First-principles data

[DFT (PBEsol)] Ti₅Cu₆Al (Immm), (010) in-plane biaxial strain of +0.8%: electronic DOS in a window of about ±0.4 eV centered on the Fermi energy = 0.933 states/eV per atom, spin polarization P close to the Fermi level = 8.09 %, largest atomic spin magnetic moment = 0.749 μ_B, strain energy Es = 0.567 meV per atom, mean in-plane normal stress in the tension-positive convention = 0.873 GPa
[DFT-LDA] TiPt₂Al (Fm-3m): electronic DOS in a window of about ±0.2 eV centered on the Fermi energy = 0.851 states/eV per atom, mean Fermi velocity ⟨vF⟩ = 3.868 10⁵ m/s
[PET-OMat-S (machine-learned potential)] Ru₃Ir₂NiAl₂ (P4/mmm): volume per atom = 13.5 A^3/atom
[DFT (PBEsol)] CoAgRu₅ (R3m): magnetic moment = 0.17 μB per atom
[DFT (PBEsol)] Ti₅Ni₆Cu (Immm): volume per atom = 12.8 A^3/atom
[v2-sregTM] Rb2UBr6 (Fm-3m), +4.5% biaxial strain in the (001) plane, other dimensions held (remark: doubtful): calculated bandgap = 0.00 eV
[DFT-LDA] ScGe₂SbTe₅ (P3m1), pressure: 2 GPa: calculated bandgap = 0.36 eV
[DFT-LDA] PuSbTe (P4/nmm): volume per atom = 25.9 A^3/atom
[DFT (PBEsol)] Fe₆PtPd (C2/m), atomic ordering with P4/mmm symmetry: magnetic moment = 2.06 μB per atom
[DFT (PBEsol)] NaSn₂As₂ (R-3m), [1-100] axis strained uniaxially by -1.5%: average strain perpendicular to the loading direction = 0.474 %
[PET-OMat-S (machine-learned potential)] ZrCu₂Sn (P6₃/mmc), (0001) in-plane biaxial strain of -3.6%: volume per atom = 16.6 A^3/atom
[DFT (PBEsol)] Pu2Ni (P-62m) (remark: not the ground state): ΔEf = -0.18 eV atom⁻¹
[DFT (PBEsol)] U₂RhC₂ (I4/mmm) (remark: without LO-TO splitting): highest Γ-point phonon frequency = 616 cm-1
[hybrid DFT (HSE06)] Sc₄PdPt₂Ga (R-3m), [0001] axis strained uniaxially by +0.75%: volume per atom = 18.1 A^3/atom
[DFT (r2SCAN)] Co₂Pt₄AuNi (P4mm): volume per atom = 14.1 A^3/atom
[r²SCAN+D4] C₁₆H₈F₄I₂N₂O₂ (P-1): electron effective mass m* = 1.59 m_e
[PET-MAD-S 1.6+D3(BJ) (machine-learned potential)] In₄GaAlAs₆ (Cm) (remark: without LO-TO splitting): highest Γ-point phonon frequency = 343 cm-1
[BEEF-vdW] Cu₃AsTe₄ (I-42m): calculated bandgap = 0.00 eV
[DFT-LDA] cubic cadmium selenide (F-43m): calculated bandgap = 0.37 eV [experiment: band gap = 1.7 eV (sphalerite, 300 K, direct)]
[HSE06+D3(BJ)] C9H9ClO3 (P21), at 0.5 GPa (remark: doubtful): electron effective mass m* = 6.42 m_e
[DFT (PBEsol)] SrOsF₆ (R-3m), in the BaOsF₆ lattice: magnetic moment = 0.25 μB per atom
[DFT (r2SCAN)] EuCd (Pnma): electronic DOS in a window of about ±0.4 eV centered on the Fermi energy = 2.588 states/eV per atom, spin polarization P close to the Fermi level = 74.06 %, GH = 11.05 GPa, VRH Young's modulus = 29.25 GPa, largest atomic spin magnetic moment = 7.097 μ_B, Poisson's ratio (Voigt–Reuss–Hill average) = 0.323
[hybrid DFT (HSE06)] BaCaSbBr (R-3m): calculated bandgap = 2.61 eV
[DFT (r2SCAN)] RuMo₃ (P2₁/m): ΔEf = 0.25 eV atom⁻¹